{"compound": "In2GaP3", "space_group": "Cm", "system": "biaxial ε∥ = -1%, (001) plane", "method": "DFT (LDA)", "maximum distance from Ga to its first-shell neighbors [angstrom]": 2.371, "(001) out-of-plane strain [%]": 0.578}
{"compound": "K3Cl2Br", "space_group": "P-3m1", "method": "GW (G0W0 from PBE)", "calculated minimum direct band gap [eV]": 7.314}
{"compound": "Mo2PtAg", "space_group": "Pmm2", "system": "uniaxial strain ε = -1.2% along [010]", "method": "DFT (LDA)", "calculated band gap [eV]": 0.00}
{"compound": "InScZnO4", "space_group": "R3m", "method": "DFT (LDA)", "softest optical mode frequency at q = 0 (negative if unstable) [cm⁻¹]": 80.80}